Simulation summary

ScTi2Ga4 [I4/mmm], (101) surface, 12.5 Å film by GGA-PBEsol => N(E) within ~0.2 eV of E_F 0.910 states/eV per atom